Computed values

Task: estimate the r2SCAN with HSE06 band edges result for a Si interstitial defect in ordered Mg₀.₅Zn₀.₅O in Pmc2₁, orthorhombic (an ordered alloy, in the growth that favours it most, with chemical potentials relative to the elements of -3.1 eV for Si) (remark: a lower state may be missing; the host itself is unstable; the chemical potentials are unsure; an unsure finite-size correction; not checked against measurements).
Answer: formation energy at the VBM for charge state +4 -5.25 eV, formation energy at the VBM for charge state +3 -2.36 eV, formation energy at the VBM for charge state +2 0.09 eV and defect formation enthalpy with the Fermi energy at midgap 2.48 eV

Q: What does r2SCAN+rVV10 with HSE06 band edges give for S on Te's site in BiSbTe3 in P2/m (an ordered alloy, on the 2n site with 1 Sb + 2 Bi neighbours at a mean 3.04 Å, in the growth that favours it most, with chemical potentials relative to the elements of -0.35 eV for S and 0 eV for Te) (remark: an unsure finite-size correction; not checked against measurements)?
A: The formation energy at the VBM for charge state +2 is 1.07 eV, the formation energy at the VBM for charge state 0 is 0.35 eV and the defect formation enthalpy with the Fermi energy at midgap is 0.35 eV.

Q: What does r2SCAN with HSE06 band edges give for Ag on Ge's site in α-quartz GeO2 in P3121 (in the growth that favours it most, with chemical potentials relative to the elements of 0 eV for Ag and -3.08 eV for Ge) (remark: not checked against measurements)?
A: The formation energy at the VBM for charge state +1 is 3.77 eV, the formation energy at the VBM for charge state 0 is 5.56 eV, the formation energy at the VBM for charge state -1 is 8.04 eV, the formation energy at the VBM for charge state -2 is 12.32 eV and the defect formation enthalpy with the Fermi energy at midgap is 5.30 eV.

Q: What does r2SCAN with HSE06 band edges give for a Cr atom occupying a Ga lattice site in ordered Ga₀.₈₇₅Al₀.₁₂₅As in F4̄3m, cubic (an ordered alloy, on the 4a site with 4 As neighbours at a mean 2.46 Å, in the growth that favours it most, with chemical potentials relative to the elements of -0.75 eV for Cr and -0.86 eV for Ga) (remark: not checked against measurements)?
A: The formation energy at the VBM for charge state +1 is 1.10 eV, the formation energy at the VBM for charge state 0 is 1.43 eV, the formation energy at the VBM for charge state -1 is 2.31 eV, the formation energy at the VBM for charge state -2 is 3.85 eV and the defect formation enthalpy with the Fermi energy at midgap is 1.43 eV.

Task: estimate the r2SCAN+rVV10 with HSE06 band edges result for a Mn interstitial defect in wurtzite CdSe (in the growth that favours it most, with chemical potentials relative to the elements of -0.54 eV for Mn) (remark: a lower state may be missing; not checked against measurements).
Answer: formation energy at the VBM for charge state +2 -1.06 eV, formation energy at the VBM for charge state +1 0.43 eV and defect formation enthalpy with the Fermi energy at midgap 0.53 eV

Task: estimate the r2SCAN with HSE06 band edges result for Pt on Y's site in rhombohedral YOF in R-3m (in the growth that favours it most, with chemical potentials relative to the elements of 0 eV for Pt and -8.07 eV for Y) (remark: not checked against measurements).
Answer: formation energy at the VBM for charge state -3 14.29 eV and defect formation enthalpy with the Fermi energy at midgap 1.86 eV

Task: estimate the r2SCAN with HSE06 band edges result for a Hf atom occupying a Zn lattice site in zinc-blende ZnS in F4̄3m, cubic (in the growth that favours it most, with chemical potentials relative to the elements of -1.48 eV for Hf and 0 eV for Zn) (remark: not checked against measurements).
Answer: formation energy at the VBM for charge state +2 -1.90 eV, formation energy at the VBM for charge state +1 0.26 eV, formation energy at the VBM for charge state 0 3.26 eV, formation energy at the VBM for charge state -1 6.72 eV, formation energy at the VBM for charge state -2 10.38 eV and defect formation enthalpy with the Fermi energy at midgap 1.47 eV

Task: estimate the r2SCAN with HSE06 band edges result for a Pt atom occupying an Al lattice site in luzonite Ga₀.₇₅Al₀.₂₅As (an ordered alloy, in the growth that favours it most, with chemical potentials relative to the elements of -1.24 eV for Pt and -0.98 eV for Al) (remark: a lower state may be missing; not checked against measurements).
Answer: formation energy at the VBM for charge state 0 2.63 eV, formation energy at the VBM for charge state -1 3.48 eV and defect formation enthalpy with the Fermi energy at midgap 2.63 eV

Q: What does r2SCAN with HSE06 band edges give for a Si interstitial defect in ordered Ga₀.₂₅Al₀.₇₅P in P4̄3m, cubic (an ordered alloy, in the growth that favours it most, with chemical potentials relative to the elements of 0 eV for Si) (remark: a lower state may be missing; not checked against measurements)?
A: The formation energy at the VBM for charge state +2 is 1.78 eV, the formation energy at the VBM for charge state +1 is 3.05 eV, the formation energy at the VBM for charge state 0 is 4.31 eV, the formation energy at the VBM for charge state -1 is 6.55 eV and the defect formation enthalpy with the Fermi energy at midgap is 4.09 eV.

Task: estimate the r2SCAN+rVV10 with HSE06 band edges + a hydrogenic model with r2SCAN's band mass result for a Se atom occupying an As lattice site in ordered In₀.₇₅Al₀.₂₅As in P4̄3m, cubic (an ordered alloy, in the growth that favours it most, with chemical potentials relative to the elements of -1.12 eV for Se and -0.42 eV for As) (remark: not checked against measurements).
Answer: formation energy at the VBM for charge state 0 0.51 eV

Q: What does r2SCAN with HSE06 band edges give for a Mo interstitial defect in ordered ZnSe₀.₂₅S₀.₇₅ in P4̄3m, cubic (an ordered alloy, in the growth that favours it most, with chemical potentials relative to the elements of 0 eV for Mo) (remark: a lower state may be missing; the defect may not keep this charge in a larger cell; not checked against measurements)?
A: The formation energy at the VBM for charge state -2 is 11.45 eV.

Task: estimate the r2SCAN+rVV10 with HSE06 band edges result for a Sn atom occupying a Cd lattice site in sphalerite-type CdTe (in the growth that favours it most, with chemical potentials relative to the elements of 0 eV for Sn and -0.47 eV for Cd) (remark: not checked against measurements).
Answer: formation energy at the VBM for charge state +2 -0.45 eV, formation energy at the VBM for charge state +1 0.13 eV, formation energy at the VBM for charge state 0 1.11 eV and defect formation enthalpy with the Fermi energy at midgap 0.91 eV

Q: What does HSE06 give for interstitial As in MgZn3Se4 in P-43m (an ordered alloy, with the pure elements as reservoirs) (remark: a lower state may be missing; the guest may have taken a host atom's site; not checked against measurements)?
A: The formation energy at the VBM for charge state +3 is 0.80 eV.

Q: What does HSE06 give for W on Hf's site in HfZrO4 in P-1 (an ordered alloy, with the pure elements as reservoirs) (remark: a hybrid suits this metal reservoir poorly; not checked against measurements)?
A: The formation energy at the VBM for charge state -3 is 22.01 eV and the formation energy at the VBM for charge state -4 is 27.37 eV.

Q: What does r2SCAN+rVV10 with HSE06 band edges give for Se on Te's site in ZnTe in F-43m (in the growth that favours it most, with chemical potentials relative to the elements of -0.59 eV for Se and 0 eV for Te) (remark: the defect may not keep this charge in a larger cell; not checked against measurements)?
A: The formation energy at the VBM for charge state -1 is 3.13 eV.

Q: What does r2SCAN with HSE06 band edges give for a S atom occupying a Sb lattice site in ordered AlSb₀.₁₂₅As₀.₈₇₅ in F4̄3m, cubic (an ordered alloy, in the growth that favours it most, with chemical potentials relative to the elements of -2.07 eV for S and -0.54 eV for Sb) (remark: not checked against measurements)?
A: The formation energy at the VBM for charge state +1 is -1.02 eV, the formation energy at the VBM for charge state -1 is 2.76 eV and the defect formation enthalpy with the Fermi energy at midgap is -0.20 eV.